First-principles data

[HSE06 hybrid DFT] Ge4Si in I41/amd, (001) surface, 14.0 Å film, hydrogen-capped: centre-to-centre vertical distance between the film's highest and lowest atoms other than hydrogen = 12.53 Å, minimum pair distance r_min (H atoms omitted) = 2.414 Å
[DFT (PBEsol)] FeCoNi6B4 in Amm2: V/N = 8.5 Å³ per atom
[r2SCAN meta-GGA] BaSr3Au8Al4Sn4 in I4mm: V/N = 23.4 Å³ per atom
[r2SCAN meta-GGA] L12 Ni3Sn in Pm-3m, Zr_Sn, 1 of 8 replaced: substitutional energy = -1.09 eV
[rev-vdW-DF2] Sn2S2SeTe in Pm, freestanding sheet, 2-layer-thick film (remark: doubtful): workfunction = 5.81 eV
[DFT (PBEsol)] CsNa2H3 (100) surface in Immm, t_film = 8.2 Å: surface formation energy = 0.28 J m⁻²
[DFT (PBEsol)] AgCu7 in I4/mmm: computed E_gap = 0.00 eV
[HSE06 hybrid DFT] Zr2NiAl8 in P4/mmm: electronic DOS in a window of about ±0.4 eV centered on the Fermi energy = 0.311 states/eV per atom